crystal; space group; case; functional; remark; isotropic part of the ¹¹⁵In hyperfine interaction [MHz]; ¹¹⁵In dipolar hyperfine coupling T (A∥ = A_iso + 2T) [MHz]
bixbyite In2O3; Ia-3; Ca on In's site, charge +1, spin 1, on the In site with 6 O at a mean 2.18 Å, about Ci symmetry, nucleus: In with 5 O at 2.08 to 2.21 Å, 2.55 Å from the atom with the most spin, mean of 2 alike; DD-PBE0 on HSE06 geometries; "a lower, rearranged state exists; the isotropic part lacks core polarization"; -105; -1.36